Calculations on the etch step (*N)2(*NH)SiF + H2O(g) → (*N)2SiF(OH)···*NH2 (H2O adding across the Si-N back bond (to *NH)) on OH/NH-terminated β-Si3N4(0001) (6.0 OH/nm², 6.0 NH/nm²) (cell area 1.50 nm²) with HSE06-D3(BJ)//r2SCAN+rVV10 (remark: r2SCAN+rVV10 missed its lab check on barriers; the surface is metastable, as it has a lower form) yield an activation energy E_a with respect to the adsorbed reactant state of 1.92 eV, an E_TS (relative to separated reactants) of 1.37 eV and a back-reaction barrier of 0.70 eV.
With rev-vdW-DF2//r2SCAN+rVV10, we obtain for the etch step (*Si)3Si• + CH3Cl(g) → (*Si)3SiCl + CH3(g) (the dangling bond taking Cl from CH3Cl) on Si(111), with one H on each top Si atom (1.15 nm² cell) (remark: r2SCAN+rVV10 missed its lab check on barriers; semilocal DFT tends to lower or remove radicals' barriers) an activation energy E_a with respect to the adsorbed reactant state of 0.22 eV, an E_TS (relative to separated reactants) of -0.01 eV, an E(TS) − E(adsorbed products) of 0.47 eV and an overall energy barrier (largest increase from any state to a subsequent one, including desorption) of 0.22 eV.
Calculations on the reaction O-AlMe2* + O → O-AlMe(CH2)* + OH (hydrogen abstraction by a radical; following O-H* + AlMe3 → O-AlMe2* + CH4; the grafted Al is bonded to one O and one OH of the surface) on α-cristobalite SiO2(101) with 4.9 single silanols per nm² (1.63 nm² cell) with rev-vdW-DF2//r2SCAN+rVV10 (remark: not checked against measurements) yield an energy barrier measured from the adsorbed state of 0.04 eV and a TS energy vs. separated reactants of -0.67 eV.
Calculations on the reaction OH* + aniline → NHPh* + H2O on GaN(0001), with OH on three in four of the top Ga atoms and H2O on the rest (1.05 nm² cell) with ωB97M-V//r2SCAN+rVV10 (remark: r2SCAN+rVV10 missed its lab check on barriers; other bonds change too; the polar slab has an unscreened field; the slab has a lower form) yield a reaction barrier from the adsorbed state of 1.27 eV and an apparent activation energy relative to the separated reactants of 0.54 eV.
Calculations on the etch step (*Ge)(*GeH)(*Si)Si(OH) + HF(g) → (*GeH)(*Si)SiF(OH) + *GeH (HF breaking the Si-Ge back bond) on (100)-oriented Si0.5Ge0.5 with every surface dimer passivated as Si–OH and Ge–H, on alternate sides of the dimer row (1.22 nm² surface cell, reaction at Si breaking its 2.39 Å bond, initial-state bond distances 1.66 Å (O), 2.36 Å (Si), 2.39 Å (Ge) and 2.47 Å (Ge)) with r2SCAN+rVV10 (remark: this method missed its lab check on barriers; one random arrangement of the alloy) yield an activation energy E_a with respect to the adsorbed reactant state of 1.70 eV, an E_TS (relative to separated reactants) of 0.98 eV and a back-reaction barrier of 1.76 eV.
With optB88-vdW//r2SCAN+rVV10, we obtain for the reaction CoCp2 → Co(C5H5)* + C5H5* (CoCp2 = bis(cyclopentadienyl)cobalt) on clean Co(0001) (surface cell area 0.84 nm²) (remark: r2SCAN+rVV10 missed its lab check on barriers; crowded by its periodic images; from a constrained structure, not a true saddle; the adsorbed molecule has a nearly broken bond) a reaction barrier from the adsorbed state of 0.55 eV.
Calculations on the reaction NH2* + aniline → NHPh* + NH3 on AlN(0001) surface terminated by NH2 on three quarters of the top Al and by NH3 on the remaining quarter (surface cell area 1.00 nm²) with HSE06-D3(BJ)//r2SCAN+rVV10 (remark: r2SCAN+rVV10 missed its lab check on barriers; a higher saddle may lie on the way; the polar slab has an unscreened field; the saddle may be that of another motion) yield a reaction barrier from the adsorbed state of 1.92 eV and an apparent activation energy relative to the separated reactants of 1.27 eV.
With rev-vdW-DF2//r2SCAN+rVV10, we obtain for the reaction C4H7O* + H2O → butanal + OH* at a full inhibitor layer of butanal (bound by butanal → C4H7O* + ½ H2; 3.8 per nm²) on bare Ru(0001) (1.57 nm² cell) (remark: r2SCAN+rVV10 missed its lab check on layers' densities and losses; includes a rearrangement of the surface) a reaction barrier from the adsorbed state of 0.54 eV.